When gaseous IrO2I2⁻ (singlet, anion of: diiododioxoiridium) is calculated with ωB97M-V//ωB97X-D3(BJ), the ΔE_elec(triplet − singlet) is 0.62 eV.

When ZnO:Ti (P6_3mc, N_Ti = 8.8×10²⁰ cm⁻³, substitutional on 2.08% of the Zn sublattice) (periodic neutral impurities, r2SCAN lattice of the undoped host) is calculated with r2SCAN (remark: not checked against measurements), the mean linear eigenstrain of the cell is 0.277 %, the c-axis strain ε_c for an unconstrained cell is 0.400 %, the stress-free strain perpendicular to c is 0.215 %, the linear lattice strain per unit dopant concentration is 3.14 Å³ and the computed lattice-strain component of ΔE_g upon doping is -0.015 eV.

We ran harmonic transition-state theory on r2SCAN+rVV10//rev-vdW-DF2 on the reaction SiI3OH* → SiI2OH* + I* on Mo/Si-terminated tetragonal MoSi2(110) (remark: the same calculation in rev-vdW-DF2 missed its lab check on barriers; the barrier may be too low, as DFT didn't follow the whole path) and found that its log₁₀ of the forward rate constant k_f (s⁻¹) at 200 °C is 11.1, its log₁₀ of the forward rate constant k_f (s⁻¹) at 300 °C is 11.3, its log₁₀ of the forward rate constant k_f (s⁻¹) at 400 °C is 11.5, its log10 k_b (s⁻¹ per site, unit coverages) at 300 °C is 3.7 and its reactive sticking coefficient at 300 °C (log10) is 0.0.

When an O atom (of a hydroxyl; neighbours Zn at 1.97 Å (which has 4 O), In at 2.20 Å (6 O); H at 0.988 Å; 0.99 Å from the defect) at interstitial H (charge +1; as a hydroxyl; nearest metals Zn at 2.4 Å, In at 2.6 Å, Ga at 2.7 Å, In at 3.1 Å and In at 3.1 Å) in amorphous In-Ga-Zn oxide (In:Ga:Zn = 3:1:1) is calculated with r2SCAN with a full core hole (remark: such values missed their lab check; a learned potential made the glass), the E_onset(with defect) − E_onset(without defect) for the same atom's O K-edge absorption is 0.93 eV and the O K-edge XAS centroid shift vs. the same atom in the defect-free structure is 0.82 eV.

When S_C at the ISF on the (111) plane in C (space group Fd3̄m, no. 227) (charge state 0) is calculated with r2SCAN (VASP), the Bader charge on S at the site closest to the fault plane is 0.5 e, the closest sulfur–carbon contact at the position nearest the plane of the fault is 1.647 Å, the off-center displacement of S at the site closest to the fault plane is 0.35 Å, the Bader charge on S in the bulk-like region far from the fault is 0.6 e, the smallest sulfur–carbon separation well away from the fault is 1.720 Å and the S off-site displacement (far from the fault plane) is 0.21 Å.

We ran PBEsol ΔSCF on r2SCAN+rVV10 geometries on a Cl atom (in Cl3Hf; bonded to Hf; accepting an H bond from O; one of 3 alike) of the adsorbed product of the step O-H* + HfCl4 → O-HfCl3* + HCl on (101) face of alpha-cristobalite SiO₂ carrying 4.9 hydroxyls per square nanometre as single silanols (adsorption density 0.61 nm⁻²) (remark: not checked against measurements; the product may have lower forms) and found that its ΔBE(Cl 2p3/2) vs. Cl bonded to Hf in HfCl₄(g) is -1.29 eV.

We ran PBE0-D3(BJ) on r2SCAN+rVV10 geometries on the reaction Mg-O + H2O → Mg-OH + H-O of one molecule with one Mg-O bond in amorphous MgAl2O4 (at one 2.05 Å bond picked as typical, with the attacked Mg bonded to 5 O, and the leaving O to 3 Al and 1 Mg at angles of 96°, 111° and 114° to the bond) (remark: barely checked against measurements; a learned potential made the glass; other bonds change too; probably about 0.2 eV too low, to judge by coupled cluster on molecules; the search is unsure in glasses with a metal; the attacked bond doesn't fully break) and found that its TS energy (relative to the isolated molecule and bare glass) is 0.70 eV.

When an O atom (bonded to 1 Ga and 2 Zn at 1.80 to 1.88 Å) in amorphous oxide with a metal composition of In:Ga:Zn = 1:3:6 (quenched sample no. 3, free of defects) is calculated with r2SCAN with semicore states (remark: such values missed their lab check; a learned potential made the glass), the nuclear quadrupole coupling constant C_Q of ¹⁷O is 4.99 MHz.

We ran ωB97M-V//ωB97X-D3(BJ) on Cl atom loss from gas-phase GeH₃Cl⁻ to give GeH₃⁻ (remark: not checked against measurements) and found that its 0 K dissociation energy is 2.63 eV.

We ran HSE06 on a Tiᵢ center in monoclinic HfO₂ (charge -1, spin 1/2, about C1 symmetry, nucleus: O with 4 Hf at 2.12 to 2.24 Å, 4.53 Å from the atom with the most spin) (remark: the sign means little, as η is near 1) and found that its e²qQ/h for ¹⁷O is -0.54 MHz and its η is 0.92.

We ran DD-PBE0 on HSE06 geometries on the F_O-V_O associate in α-Al₂O₃ (charge 0, spin 1/2, about C1 symmetry, nucleus: O with 4 Al at 1.85 to 2.02 Å, 3.05 Å from the atom with the most spin) and found that its isotropic hyperfine interaction with the oxygen-17 nucleus is -40.7 MHz, its ¹⁷O anisotropic HFCC A_aniso (A∥ = A_iso + 2A_aniso) is -5.45 MHz, its e²qQ/h for ¹⁷O is 2.58 MHz and its N↑ − N↓ in the atom's Voronoi cell is 0.038 electrons.

When *Si₃H₈ → *SiH₃SiH₂SiH₂ + *H on the Co/Si-terminated CoSi(100) facet is calculated with harmonic transition-state theory on optB88-vdW//rev-vdW-DF2 (remark: the same calculation in rev-vdW-DF2 missed its lab check on barriers; an adsorbate has partly split; it probably has a faster way to split; no saddle was found on the path), the log₁₀ of the forward rate constant k_f (s⁻¹) at 200 °C is 11.5, the log₁₀ of the forward rate constant k_f (s⁻¹) at 300 °C is 12.0, the log₁₀ of the forward rate constant k_f (s⁻¹) at 400 °C is 12.3 and the log10 k_b (s⁻¹ per site, unit coverages) at 300 °C is 10.6.

We ran ωB97M-V/SMD//B3LYP-D4 with no outer waters on the [MoO₂(HPO₄)(H₂PO₄)(OH)(H₂O)]²⁻ dianion in the aqueous phase (distorted octahedral, singlet, ligand bound by 2 phosphoryl O, protonated at phosphoryl O ×3; ligand, in any protonation state: phosphate) and found that its max q_IAO(H) is 0.436 e.

When the gas-phase dissociative ionization e⁻ + Ni(CO)3(N2) → Ni(CO)3⁺ + N2 + 2 e⁻ is calculated with PBE0-D3(BJ)//ωB97X-D3(BJ) (remark: not checked against measurements; the double hybrid and the other functionals disagree), the thermochemical threshold at 0 K is 8.13 eV.

When the gas-phase dissociative electron attachment e⁻ + guan → (CH3)2CHNCNCH(CH3)2 + NMe2⁻ (parent molecule: the neutral radical of the N,N'-diisopropyl-2-dimethylamidoguanidinato ligand) is calculated with ωB97M-V//ωB97X-D3(BJ) (remark: not checked against measurements), the thermochemical threshold at 0 K is 0.31 eV.

We ran harmonic transition-state theory on RPBE//rev-vdW-DF2 on the reaction Ru(C2H5)Cp(CO)2* + H* → Ru(C2H5)(CO)2* + CpH* on Ru(0001) precovered with 7.5 H per nm² (1.59 nm² cell) (remark: a lower path, on which other bonds change too, may exist; DFT didn't follow the whole path; may be too fast, as any rise to the separated fragments isn't counted) and found that its log10 k_fwd (s⁻¹ per site, unit coverages) at 200 °C is -3.6, its log10 k_fwd (s⁻¹ per site, unit coverages) at 300 °C is -0.6 and its log10 k_fwd (s⁻¹ per site, unit coverages) at 400 °C is 1.6.